With r2SCAN+rVV10, we obtain for a film of TaC(100) on Zr<sub>3</sub>GeO<sub>8</sub>(001) (remark: this method failed a lab check: work of separation) a work of separation of 1.57 J/m².